First-principles data

c-BN, Mn dopant on a B site, charge 0, spin 2, about D2d symmetry, nucleus: B with 4 N at 1.55 to 1.57 Å, 4.44 Å from the atom with the most spin, mean of 12 alike by PBEsol on HSE06 geometries (remark: the ground state is unsure) -> isotropic ¹¹B hyperfine coupling a 0.03 MHz, axial ¹¹B hyperfine coupling b (A∥ = a + 2b) 0.28 MHz, quadrupole coupling eQVzz/h of ¹¹B -0.09 MHz, net spin on the atom (in its Voronoi cell) 0.000 electrons